First-principles data

[optB88-vdW//rev-vdW-DF2] the reaction MoOCl3* → MoOCl2* + Cl* on Mo(110) precovered with 10.7 NH per nm², 1.12 nm² cell (remark: the same calculation in rev-vdW-DF2 missed its lab check on clean surfaces' barriers; the layer rearranges into a higher form than its reference, and a lower one may exist): apparent activation energy relative to the gas-phase reactant = -2.48 eV, transition-state energy relative to that on the clean surface, both referenced to the gas phase = 2.62 eV